DFT results

According to r²SCAN on r²SCAN+rVV10 geometries, a free-standing HfO₂ slab (parent phase: polar orthorhombic Pca21, orientation: (001), cation layers: 4) ([001] polar axis, adsorbate-free, equilibrium in-plane lattice, areas and face polarity taken before relaxation) (remark: not checked against measurements; the film left that phase as it relaxed, and what it became depends on the search) has a slab energy in excess of the bulk crystal divided by the total area of both surfaces of 1.204 J/m^2, an E_rel (reference: bulk monoclinic P21/c) of 554.1 meV per cation and a vacuum level on the side the polarization points toward minus that on the opposite side of 0.00 eV.

At the r²SCAN on r²SCAN+rVV10 geometries level, a free-standing (011) film of 5 cation layers cut from polar orthorhombic (Pca21) ZrO2 (polar axis c, bare) (remark: not checked against measurements; includes the effect of the field from its faces' net charge; it may have no barrier to the lower form; only metastable) shows a slab energy in excess of the bulk crystal divided by the total area of both surfaces of 1.704 J/m^2 and an E_rel (reference: bulk monoclinic P21/c) of 854.8 meV per cation.

At the one-shot HSE06 on r²SCAN+rVV10 orbitals and geometries level, a free-standing (112) film of 8 cation layers cut from tetragonal (P42/nmc) Hf0.5Zr0.5O2 (indexed on a 3.6 × 3.6 × 5.2 Å cell, Hf and Zr in alternate planes, with 1 × (O replaced by 2 Cl) on each face per 37 Å² cell) (remark: not checked against measurements; the film left that phase as it relaxed, and what it became depends on the search) shows a slab excess energy over the bulk crystal and isolated HCl and H₂O at 0 K, divided by the combined area of both faces of 0.273 J/m^2 and a ΔE vs. bulk m-phase (P21/c) and free HCl and H₂O at 0 K of 204.0 meV per cation.